Simulation summary

| Compound | Case | Functional | Remark | Result |
|---|---|---|---|---|
| Cl on O's site in amorphous InGaZnO4 (cooled at 270 K/ps) | at an O site originally bonded to Ga at 1.82 Å, In at 2.14 Å, In at 2.32 Å, Fermi level at the conduction band minimum, against ½Cl2 and ½O2 | HISS | a learned potential made the glass; not checked against measurements; one site in one model; includes a lasting rearrangement of the glass | defect formation energy E^f[X^q] for q = +1 1.70 eV; defect formation energy E^f[X^q] for q = -1 2.20 eV |
| N on O's site in amorphous In-Ga-Zn oxide (In:Ga:Zn = 1:1:4) | at an O site originally bonded to Zn at 1.90 Å, Zn at 1.91 Å, In at 2.07 Å, Fermi level at the conduction band minimum, against ½N2 and ½O2 | HISS | a learned potential made the glass; not checked against measurements, and a related check on crystals missed; one site in one model; may include the glass's own relaxation; includes a lasting rearrangement of the glass | defect formation energy E^f[X^q] for q = +1 6.29 eV |
| adsorbed Hf(HBr)(NH) on Hf/N-terminated HfN(100) | - | RPBE//rev-vdW-DF2 | the same calculation in rev-vdW-DF2 missed its lab check; the program warned about an electronic state; a pose with a barely broken bond is lower; some starts fell apart, so it may be short-lived | E_f (vs. Hf(s), HBr(g), NH₃(g), H₂(g)) 0.25 eV |
| adsorbed CH₃CH₂CH₂C on Ir(211) | - | optB88-vdW//rev-vdW-DF2 | the same calculation in rev-vdW-DF2 missed its lab check | E_form using CH₄ gas and H₂ gas as references 1.84 eV |
| CH₃CH₂CHC adsorbed on the (110) facet of Al₃Ti with Al as the terminating layer | - | r²SCAN+rVV10//rev-vdW-DF2 | the same calculation in rev-vdW-DF2 missed its lab check | E_form using CH₄ gas and H₂ gas as references 3.91 eV |
| AlH(acac) adsorbed on Ru(0001) | acac: acetylacetonate | optB88-vdW//rev-vdW-DF2 | the same calculation in rev-vdW-DF2 missed its lab check | E_f (vs. Al(s), CH₄(g), H₂O(g), H₂(g)) 1.13 eV |
| interstitial O in amorphous In2O3 | at a site where it rests at charge 0 as a peroxide ion, with O bonded to In at 2.13 Å, In at 2.32 Å, and O bonded to In at 2.18 Å, In at 2.20 Å, In at 2.47 Å, Fermi level at the conduction band minimum, against ½O2 | HISS | a learned potential made the glass; not checked against measurements, and a related check on crystals missed; a single hole may be bound too weakly; one site in one model | defect formation energy E^f[X^q] for q = -1 -0.51 eV |
| ring species cyclo[CH₂CH₂CHCHCH] adsorbed on Si-terminated IrSi(011), axes ordered b < a < c | - | RPBE//rev-vdW-DF2 | the same calculation in rev-vdW-DF2 missed its lab check | E_form using CH₄ gas and H₂ gas as references 5.32 eV |
| substitutional nitrogen impurity (N_O) in amorphous In-Ga-Zn-O of composition In:Ga:Zn = 1:4:1 | in place of an O atom that had three Ga neighbors at 1.85, 1.91 and 2.01 Å, Fermi level at the bottom of the conduction band, with 1/2 N₂ and 1/2 O₂ as references | DD-PBE0 | a learned potential made the glass; not checked against measurements, and a related check on crystals missed; one site in one model | defect formation energy E^f[X^q] for q = +1 5.20 eV; defect formation energy E^f[X^q] for q = -1 3.03 eV |
| CH2 adsorbed on Al/Co-terminated CoAl(110) | - | RPBE//rev-vdW-DF2 | the same calculation in rev-vdW-DF2 missed its lab check | E_form using CH₄ gas and H₂ gas as references 1.26 eV |
| adsorbed CH₃N(CH)CHCN(CH₃)CH₃ on Co(0001) | - | r²SCAN+rVV10//rev-vdW-DF2 | the same calculation in rev-vdW-DF2 missed its lab check | formation energy E_f with respect to gaseous CH₄, NH₃ and H₂ 6.88 eV |
| Ni(iPr-dad) adsorbed on Ni(111) | iPr-dad: 1,4-diisopropyl-1,4-diazabutadiene | r²SCAN+rVV10//rev-vdW-DF2 | the same calculation in rev-vdW-DF2 missed its lab check | E_f (vs. Ni(s), CH₄(g), NH₃(g), H₂(g)) 7.21 eV |
| cyclo[CH(SiCl)CHCHCHCH] adsorbed on Si-terminated ZrSi2(021) (axes c < a < b) | - | RPBE//rev-vdW-DF2 | the same calculation in rev-vdW-DF2 missed its lab check | formation energy relative to HCl(g), SiH₄(g), CH₄(g) and H₂(g) 5.94 eV |
| CCHCHCCHCHCH2CO adsorbed on Rh(211) | - | r²SCAN+rVV10//rev-vdW-DF2 | the same calculation in rev-vdW-DF2 missed its lab check; the slab's lower magnetic state isn't used | formation energy E_f with respect to gaseous CH₄, H₂O and H₂ 7.84 eV |
| amorphous indium zinc oxide (1:3 In:Zn) with one O replaced by F | O site, host d(O–Zn) = 1.93, 1.96, 2.19 Å and d(O–In) = 2.17 Å, EF = E_CBM, μ = ½E(F₂) and ½E(O₂) | HISS | a learned potential made the glass; not checked against measurements; one site in one model | defect formation energy E^f[X^q] for q = +1 -0.81 eV; defect formation energy E^f[X^q] for q = -1 0.55 eV |
| adsorbed C2 on Mo(111) | - | optB88-vdW//rev-vdW-DF2 | the same calculation in rev-vdW-DF2 missed its lab check | E_form using CH₄ gas and H₂ gas as references 1.65 eV |
| V_O near the interface of m-HfO₂ (001) over amorphous SiO₂ | 6.2 Å into the amorphous SiO2 from interface 2, at a site bonded to 2 Si, Fermi level at the VBM of monoclinic HfO2, against O2 molecules | hybrid DFT (HSE06) | one site in one model; not checked against measurements | E^f (q = 0) 5.54 eV |
| CH₂C(CH₂)NH adsorption on Ni-terminated δ-Ni₂Si(100), axes ordered b < a < c | - | optB88-vdW//rev-vdW-DF2 | the same calculation in rev-vdW-DF2 missed its lab check | formation energy E_f with respect to gaseous CH₄, NH₃ and H₂ 2.66 eV |
| Ta(CH2) adsorbed on Al-terminated Al3Ta(110) | - | rev-vdW-DF2 | this method missed its lab check | formation energy, ΔE_form, using solid Ta, CH₄ gas and H₂ gas as references 2.36 eV |
| amorphous indium gallium oxide (1:1 In:Ga) with one O replaced by N | for EF at the conduction band minimum and ½N₂ and ½O₂ reservoirs, at the oxygen site formerly bound to gallium at 1.88 and 1.93 Å and indium at 2.17 Å | DFT (r2SCAN) | a learned potential made the glass; not checked against measurements, and a related check on crystals missed; a single hole may be bound too weakly; one site in one model | defect formation energy E^f[X^q] for q = 0 4.90 eV |
| amorphous gallium zinc oxide (1:1 Ga:Zn) with one O replaced by Cl | O site, originally CN = 4 with r(O–Ga) = 1.92, 1.96 Å and r(O–Zn) = 2.00, 2.21 Å, EC − EF = 0, w.r.t. ½Cl₂ and ½O₂ | DFT (r2SCAN) | a learned potential made the glass; not checked against measurements; one site in one model; the ion has left its site, so it's more like an interstitial near a neutral vacancy; includes a lasting rearrangement of the glass | defect formation energy E^f[X^q] for q = -1 2.50 eV |
| amorphous indium gallium oxide (3:1 In:Ga) with one O replaced by Cl | O site, originally CN = 4 with r(O–Ga) = 1.84, 1.98 Å and r(O–In) = 2.24, 2.43 Å, EC − EF = 0, w.r.t. ½Cl₂ and ½O₂ | HSE06 (relaxed in HSE06) | a learned potential made the glass; not checked against measurements; one site in one model; includes a lasting rearrangement of the glass | defect formation energy E^f[X^q] for q = +1 1.88 eV; defect formation energy E^f[X^q] for q = -1 2.83 eV |
| Si(CH3)3 adsorbed on Pt(111) | - | r²SCAN+rVV10//rev-vdW-DF2 | the same calculation in rev-vdW-DF2 missed its lab check | formation energy E_f with respect to gaseous CH₄, SiH₄ and H₂ -1.12 eV |
| O-vacancy defect near the interface between HfO₂ and Si(001) | 1.0 Å into the amorphous HfO2 from interface 2, the lower (001) face of Si against HfO2, at a site bonded to 1 Hf + 1 Si, Fermi level at the VBM of Si, against O2 molecules | hybrid DFT (HSE06) | one site in one model; a lower structure may be missing; not checked against measurements | E^f (q = +2) 5.08 eV |
| adsorbed CH₂ on Al/Rh-terminated RhAl(110) | - | optB88-vdW//rev-vdW-DF2 | the same calculation in rev-vdW-DF2 missed its lab check | E_form using CH₄ gas and H₂ gas as references 1.34 eV |
| CH₂C adsorbed on the Si-terminated (112) surface of tetragonal WSi₂ | - | RPBE//rev-vdW-DF2 | the same calculation in rev-vdW-DF2 missed its lab check; the surface itself rearranges | E_form using CH₄ gas and H₂ gas as references 2.80 eV |
| O-site F dopant in a-Ga₂O₃ | in place of an O atom that had three Ga neighbors at 1.83, 1.90 and 1.93 Å, Fermi level at the bottom of the conduction band, with 1/2 F₂ and 1/2 O₂ as references | hybrid DFT (HSE06) | a learned potential made the glass; not checked against measurements; one site in one model; includes a lasting rearrangement of the glass | defect formation energy E^f[X^q] for q = -1 0.62 eV |
| adsorbed ScBr₂ on Al/Sc-terminated Al₃Sc(111) | - | rev-vdW-DF2 | this method missed its lab check | formation energy, ΔE_form, using solid Sc, HBr gas and H₂ gas as references -5.06 eV |
| Ta(CH₃)(NH₂)Cl₂ adsorbed on the N termination of epsilon-TaN(10-11) | - | optB88-vdW//rev-vdW-DF2 | the same calculation in rev-vdW-DF2 missed its lab check; some starts fell apart, so it may be short-lived | formation energy relative to Ta(s), CH₄(g), HCl(g), NH₃(g) and H₂(g) -5.38 eV |
| self-trapped hole center in the peroxide configuration (q = +2) in amorphous In-Ga-Zn oxide (1:3:2 cation ratio) | mean over sites at the VBM, electron chemical potential at the CBM, referenced to the defect-free host film | DD-PBE0 | a learned potential made the glass; not checked against measurements, and a related check on crystals missed | defect formation energy E^f[X^q] for q = +2 5.24 eV |
| substitutional nitrogen impurity (N_O) in amorphous In-Ga-Zn-O of composition In:Ga:Zn = 1:2:1 | for EF at the conduction band minimum and ½N₂ and ½O₂ reservoirs, at the oxygen site formerly bound to gallium at 1.82 and 1.90 Å and indium at 2.20 Å | HSE06 (relaxed in HSE06) | a learned potential made the glass; not checked against measurements, and a related check on crystals missed; one site in one model | defect formation energy E^f[X^q] for q = +1 5.72 eV; defect formation energy E^f[X^q] for q = 0 4.73 eV; defect formation energy E^f[X^q] for q = -1 3.62 eV |
| STHs (O-O peroxide defect, q = +2) in a-In-Zn-O (In/Zn = 1/1) | on atoms within a few Å of an O site at the top of the valence band, originally bonded to Zn at 1.95 Å, Zn at 1.97 Å, Zn at 2.16 Å, In at 2.17 Å, Fermi level at the conduction band minimum, against the perfect film | HISS | a learned potential made the glass; not checked against measurements, and a related check on crystals missed; one site in one model | defect formation energy E^f[X^q] for q = +2 2.56 eV |